Simulation summary

| compound | space group | case | method | computed band gap including spin-orbit coupling [eV] |
|---|---|---|---|---|
| tetragonal Ga1 O6 Sb1 Sn1 | P4_2nm, No. 102 | temperature: 300, bands: hse06, carriers: electrons, doping: 19 | derived from HSE06 and from r2SCAN's bands fitted to HSE06's (with spin-orbit coupling) | 3.03 |